formula & symmetry & system & method & result \\
\hline
Co$_3$Ni$_4$Sn$_4$ & #156 & - & DFT (PBEsol) & electronic density of states near the Fermi level (within about 0.4 eV) 0.969 states/eV per atom; near-E$_F$ spin polarization -2.38 %; largest single-site spin moment (m$_{max}$) 0.410 μB \\
ZrSnO$_4$ & #7 & - & GW (G₀W₀@PBE) & theoretical band gap 4.61 eV \\
CuCdC$_2$O$_6$ & #148 & - & MACE-MPA-0 (machine-learned potential) & C11 124.6 GPa; C12 139.8 GPa; C13 64.26 GPa; C33 132.5 GPa; C44 -2.73 GPa \\
ZrOS & #198 & - & PW91 & conduction-band effective mass 0.93 mₑ \\
Li$_2$Co$_3$SbO$_8$ & #166 & - & PBE+U & formation energy per atom -1.76 eV/atom \\
Al3Ga2P5 & R3m & - & DFT (PBEsol) & theoretical band gap 1.35 eV \\
NaLa$_4$FeO$_8$ & #65 & - & PBE+U & magnetic moment per atom 0.00 Bohr magnetons per atom \\
BaSrZrTiO$_6$ & #25 & +4.5% equibiaxial strain in (001) & DFT (PBEsol) & conduction-band effective mass 1.42 mₑ \\